{"formula": "Fe5Cu2Li5O12", "sg": "C2", "xc": "r²SCAN+U+rVV10", "magnetic moment per atom [μB/atom]": 0.0}
{"formula": "Ti12K2O25", "sg": "P1", "xc": "DFT-HSE06", "magnetic moment per atom [μB/atom]": 0.0}
{"formula": "VMn2O5", "sg": "C2/c", "xc": "r²SCAN+U", "magnetic moment per atom [μB/atom]": 0.0}
{"formula": "CIPS (CuInP2S6)", "sg": "Cc", "xc": "DFT-r2SCAN", "magnetic moment per atom [μB/atom]": 0.0}
{"formula": "BeMgS2", "sg": "I-42d", "xc": "DFT-HSE06", "magnetic moment per atom [μB/atom]": 0.0}
{"formula": "InCuTi2", "sg": "I4/mmm", "xc": "DFT-r2SCAN", "magnetic moment per atom [μB/atom]": 0.0}
{"formula": "ScCu4Hg", "sg": "F-43m", "xc": "DFT-PBEsol", "magnetic moment per atom [μB/atom]": 0.0}
{"formula": "AgSbSiO5", "sg": "C2/c", "xc": "r²SCAN0", "magnetic moment per atom [μB/atom]": 0.0}